double perovskite cesium silver indium bromide in Fm-3m, no. 225 was studied in r2SCAN+rVV10, where its mean atoms-in-molecules (AIM) basin volume for Cs equals 38.6 Å³, its mean atoms-in-molecules (AIM) basin volume for Ag equals 18.9 Å³, its mean atoms-in-molecules (AIM) basin volume for In equals 15.2 Å³ and its mean atoms-in-molecules (AIM) basin volume for Br equals 36.3 Å³.